Computed values

| formula | symmetry | case | functional | remark | result |
|---|---|---|---|---|---|
| SbInF6 | R-3 | - | DFT (PBEsol) | doubtful: it relaxed to a cell whose proportions differ from the given one's by over 8%; without LO-TO splitting | highest phonon wavenumber at q = 0 (without LO–TO splitting) 532 cm-1 |
| tetragonal Ag₄CuAu₄ | I4̄2m, no. 121 | on the lattice of Au4CuIn4 | r2SCAN meta-GGA | doubtful: this method may have relaxed the cell to another structure than the given one | near-Fermi-level density of states (DOS, window half-width ≈ 0.2 eV) 0.275 states/eV per atom |
| tetragonal ordered Sc₀.₈Ga₀.₂N | I4̄m2, no. 119 | - | r2SCAN meta-GGA | - | C13 133.4 GPa; C33 197.9 GPa; C44 71.14 GPa; VRH Poisson's ratio 0.351; speed of sound (longitudinal, polycrystalline) 7.633 km s⁻¹; speed of sound (shear waves, polycrystal) 3.658 km s⁻¹ |
| monoclinic CdZnIr₄Mg₆Si₄ | Cm, no. 8 | - | r2SCAN meta-GGA | - | V/N 16.4 Å³/atom |
| orthorhombic GaLu₂Si₂ | Immm, no. 71 | - | HSE06 hybrid DFT | - | calculated band gap Eg 0.00 eV |
| monoclinic PtSn₂TiS₈ | Cm, no. 8 | at 2 GPa | r2SCAN+rVV10 | - | V/N 20.1 Å³/atom |
| orthorhombic CoLaGe₂ | Cmcm, no. 63 | - | MS-PBEl | - | near-Fermi-level density of states (DOS, window half-width ≈ 0.2 eV) 0.538 states/eV per atom |
| W2SSeTe2 | P3m1 | - | RPA@r2SCAN | - | ΔEf -0.40 eV per atom |
| Ti3AuIn2 | P4/mmm | - | rSCAN | - | near-Fermi-level density of states (DOS, window half-width ≈ 0.2 eV) 0.864 states/eV per atom |
| rhombohedral KBrF₆ | R3̄m, no. 166 | - | DFT (PBEsol) | - | V/N 15.4 Å³/atom |
| orthorhombic Cr₂C | Pnnm, no. 58 | - | vdW-DF-cx | - | near-Fermi-level density of states (DOS, window half-width ≈ 0.2 eV) 0.884 states/eV per atom |
| RhSn2 | I4/mcm | +2% biaxial strain in the (001) plane, other dimensions held | AM05 | - | near-Fermi-level density of states (DOS, window half-width ≈ 0.2 eV) 0.409 states/eV per atom |
| orthorhombic CoRuMo | Amm2, no. 38 | - | MACE-MPA-0 (machine-learned potential) | without LO-TO splitting | highest phonon wavenumber at q = 0 (without LO–TO splitting) 220 cm-1 |
| rhombohedral Ru₄Hf₃Sb | R3̄m, no. 166 | - | SevenNet-0 (machine-learned potential) | - | lowest zone-centre optic mode frequency (negative when imaginary) 59.60 cm-1 |
| orthorhombic Ti₃SnPb₂O₉ | Cmmm, no. 65 | - | DFT (PBEsol) | - | optical absorption threshold at 10 per micron 2.585 eV; 589 nm reflectivity 30.91 %; refractive index at 589 nm 3.503; extinction coefficient at 589 nm 0.059; refractive index at 193 nm 1.910; extinction coefficient at 193 nm 2.143 |
| orthorhombic Cu₂AgCd₃Mg₂ | C222, no. 21 | - | SevenNet-l3i5 (machine-learned potential) | - | ΔEf -0.05 eV per atom |
| Pb3SSe2 | P-3m1 | - | DFT (PBEsol) | - | K0 56 GPa |
| orthorhombic Ta₆V₂HfC₆ | Immm, no. 71 | -2.4% biaxial strain in the (010) plane | PET-OMAD-S (machine-learned potential) | - | V/N 12.0 Å³/atom |
| orthorhombic As₂S₂Se | Pnnm, no. 58 | - | DFT (PBEsol) | - | K0 30 GPa |
| MoAlO2 | R-3m | at 16 GPa | r2SCAN meta-GGA | - | V/N 10.3 Å³/atom |
| monoclinic MnTiSe₄ | C2/m, no. 12 | - | optPBE-vdW | - | V/N 22.4 Å³/atom |
| tetragonal SnNbAs | P4/nmm, no. 129 | on the lattice of NbGeAs | vdW-DF3-opt1 | - | near-Fermi-level density of states (DOS, window half-width ≈ 0.2 eV) 0.294 states/eV per atom |
| tetragonal AgPt₆Sc | P4/mmm, no. 123 | - | SCAN+rVV10 | - | near-Fermi-level density of states (DOS, window half-width ≈ 0.2 eV) 0.818 states/eV per atom |
| TiNiSi4 | F222 | - | DFT-LDA | - | near-Fermi-level density of states (DOS, window half-width ≈ 0.2 eV) 0.594 states/eV per atom |
| Mg2Zn5O7 | Imm2 | Imm2 order with 43% unlike pairs | rigid-ion Morse (force field) | - | V/N 11.8 Å³/atom |
| FeF3 | Pm-3m | spins up-up-down-down | HSE06 hybrid DFT | - | net spin moment 0.00 Bohr magnetons per atom |
| hexagonal AlMo₂N | P6₃/mmc, no. 194 | +2% biaxial strain in the (11-20) plane | r2SCAN meta-GGA | - | V/N 13.0 Å³/atom |
| tetragonal CoFe₃Hf₄ | P4/mmm, no. 123 | - | MACE-MPA-0 (machine-learned potential) | - | ΔEf -0.34 eV per atom |
| orthorhombic AlCuAu₂Te₄ | Aem2, no. 39 | at 1 GPa | DFT (PBEsol) | - | V/N 27.6 Å³/atom |
| monoclinic AuAsSe | P2₁/m, no. 11 | at 6 GPa | WC | doubtful | near-Fermi-level density of states (DOS, window half-width ≈ 0.2 eV) 0.355 states/eV per atom |
| SrMgSn2Se4 | Cmmm | +3% biaxial strain in the (100) plane | DFT-LDA | - | strain energy Es 14.28 meV atom⁻¹; direction-averaged in-plane stress σip (positive for tension) 2.805 GPa |
| cubic YB₆ | Pm3̄m, no. 221 | - | HSE06 hybrid DFT | - | near-Fermi-level density of states (DOS, window half-width ≈ 0.2 eV) 0.105 states/eV per atom |